First-principles data

crystal, symmetry, theory, shear modulus [GPa], Young's modulus [GPa]
CeNi4Al, "Cmmm, orthorhombic", DFT (r2SCAN), 62, 162
Hf15WO32, "Cm, monoclinic", DFT (r2SCAN), 103, 269
Y2ZrO5, Cmcm, DFT (r2SCAN), 50, 136
SmNiSi3, "I4mm, tetragonal", DFT (r2SCAN), 70, 176
WCr2, I4/mmm, DFT (r2SCAN), 121, 298
TmMn4Al8, I4/mmm, DFT (r2SCAN), 85, 197
TiV3O9, "C2/m, monoclinic", r2SCAN+U, 54, 142
MgAs2O6, "P-31m, trigonal", r2SCAN+U, 91, 228
ScZr30Sn18Si5, "R-3m, rhombohedral", DFT (r2SCAN), 71, 176
ordered Cd0.5Zn0.5CO3, "R-3, rhombohedral", DFT (r2SCAN), 46, 122
Sc4GeSe3, "I4/mmm, tetragonal", DFT (r2SCAN), 56, 138
Fe5Ga2Si, "I4/mmm, tetragonal", DFT (r2SCAN), 73, 190
Ti3InO, "Cmcm, orthorhombic", r2SCAN+rVV10, 67, 174
CoAl6Sn2, P-62m, DFT (r2SCAN), 33, 86
TbCoSc6I12, R-3, r2SCAN+rVV10, 15, 36
GeAsTe2, "P4/mmm, tetragonal", r2SCAN+rVV10, 26, 69
LiZr16As15, "Im-3m, cubic", DFT (r2SCAN), 63, 161
Nb2C (niobium subcarbide), "P-3m1, trigonal", r2SCAN+D4, 96, 252
walstromite (BaCa2Si3O9), -, DFT (r2SCAN), 44, 113
Ca7MgIr16O48, P-1, DFT (r2SCAN), 48, 127
VSb2, I4/mcm, DFT (r2SCAN), 36, 91
Mg2MoO4, "Pbca, orthorhombic", r2SCAN+U, 69, 181
SrY2Se4, "Pnma, orthorhombic", r2SCAN+rVV10, 29, 74
MgZr6Sn, "P-6m2, hexagonal", DFT (PBEsol), 46, 120
LiMg2Zn, Fm-3m, DFT (r2SCAN), 37, 86
Ti7Se, "Fm-3m, cubic", DFT (r2SCAN), 37, 101
SrPdAl, "Pbcm, orthorhombic", DFT (r2SCAN), 25, 64
SmMnSbO, P4/nmm, DFT (r2SCAN), 37, 95
TlAgTe, Pnma, r2SCAN+rVV10, 12, 33
La2Pt6Si, P-3m1, DFT (r2SCAN), 49, 133
Ta3SiTe6, "Pnma, orthorhombic", r2SCAN+D4, 25, 61
Ag2CdSnTe3S, "P1, triclinic", r2SCAN+rVV10, 13, 35